SnGeO4 [Pnc2, no. 30] was studied in vdW-DF-cx (remark: doubtful: it includes the strain energy of another functional's geometry), where its formation enthalpy equals -1.78 eV atom⁻¹.

cubic barium titanate (+2.4% biaxial strain in the (001) plane) was studied in DFT-PBEsol, where its CBM effective mass equals 0.60 m0. In experiments on unstrained BaTiO3 (phase not stated), the electron mass is 10 m_e (smallest effective mass, slightly oxygen-deficient).